DFT results

We ran DFT-r2SCAN on the vacancy-W pair (VHf–WHf) in monoclinic HfO2 (remark: W_Hf–v_Hf(+2) can rearrange into a lower defect; the host may rearrange around W_Hf–v_Hf(+2); a lower state of W_Hf–v_Hf(+2) may be missing; W_Hf–v_Hf can rearrange into a lower defect; the host may rearrange around v_Hf(0)) and found that its binding energy for W_Hf[2+] + v_Hf[0] → (W_Hf-v_Hf)[2+] (isolated defects minus complex) is -0.05 eV.
We ran DFT-HSE06 on Si on Zr's site next to Ti on Zr's site in monoclinic ZrO2 (P21/c) (remark: the host may rearrange around Si_Zr–Ti_Zr(+2)) and found that its binding energy for Si_Zr[+] + Ti_Zr[+] → (Si_Zr-Ti_Zr)[2+] (isolated defects minus complex) is 0.31 eV.
We ran DFT-r2SCAN on the Zr-C pair (ZrSi–CO) in low quartz (SiO2) (remark: C_O–Zr_Si(-2) has rearranged away from the named sites) and found that its binding energy for C_O[2-] + Zr_Si[0] → (C_O-Zr_Si)[2-] (isolated defects minus complex) is 1.25 eV.